DFT results

DFT-PBEsol gives Fe_i diffusion in polar orthorhombic HfO2 (Pca21, No. 29) (path: the lowest for long-range travel along one line, charge 0) (remark: the supercell may bias an open shell's anisotropy; not checked against measurements) a slope of migration energy vs. tensile biaxial strain in the (001) plane of -80 meV/% and a strain derivative of the migration barrier for uniaxial stress along [100] (tensile strain positive) of -56 meV/%.

r²SCAN on HSE06 geometries gives the Al_Si–As_Si complex in low quartz (SiO2) (charge +1, spin 1/2, about C1 symmetry, nucleus: As with 4 O at 1.65 to 1.68 Å, part of the defect, 4.05 Å from the atom with the most spin) (remark: HSE06, which gave the structure, may spread the hole too far) a quadrupole coupling constant e²qQ/h of ⁷⁵As of -33.0 MHz and an integrated spin magnetization in the atom's Voronoi volume of 0.000 electrons.

DFT-HSE06 gives Ca-Nb co-doped wurtzite GaN with 4.17% Ca and 2.08% Nb on the cation sites (cell and ions relaxed to zero stress, single Ga45Ca2NbN48 SQS cell) (remark: not checked against measurements) a kt² of 2.0 %.

RPBE//r²SCAN+rVV10 gives the etch step (*N)2SiF2 + COF2(g) → (*N)SiF3 + *N(COF) (COF2 breaking the Si-N back bond; once the site has reacted with 1 HF) on amorphous Si3N4 surface bearing 4.3 fluorine atoms and 4.3 NH groups per square nanometer (central Si with r(Si–F) = 1.58, 1.58 Å and r(Si–N) = 1.72, 1.74 Å before reaction, scissile bond 1.72 Å, A_cell = 1.16 nm²) (remark: r2SCAN+rVV10 missed its lab check on barriers; its edge-sharing tetrahedra may be unusually reactive; one patch of a glass that a learned potential made; one site of one small amorphous model; the surface is metastable, as it has a lower form) a reaction barrier measured from the adsorbed initial state of 1.40 eV, a ΔE_TS vs. isolated reactants of 1.44 eV, a back-reaction barrier of 1.89 eV and a ΔE‡_overall (maximum of E_j − E_i with state j after state i) of 1.44 eV.